Calculated properties

LaNi4Sb2 (#166) / HISS / mean atomic volume 17.3 A^3/atom
ordered GaTe0.5Se0.25S0.25 (#6) / rev-vdW-DF2 / mean atomic volume 27.2 A^3/atom
HfSc2Pt2Ag3 (Amm2), at 5 GPa / PBEsol / mean atomic volume 17.7 A^3/atom
Cd3Dy (Fm-3m) / PBEsol (remark: not the ground state) / mean atomic volume 22.2 A^3/atom